Computed values

Within rev-vdW-DF2//r²SCAN+rVV10, the etch step F2(g) → F (on a further Ge and a further Si) + F (on a further Si), with the surface's Ge-Si parted (the first reaction of F2 near the Si-Ge back bond of (*Ge)SiF3; once the site has reacted with 2 F2; Ge in place of three of the site's Si neighbours) on Si(100)-(2×1) slab fully F-capped at the dimers, one F per dimer atom (cell area 1.18 nm²) (remark: not checked against measurements) is found to have an adsorption energy before reaction (negative if bound) of -0.10 eV and a reaction energy (from the separated reactants to the product) of -5.69 eV.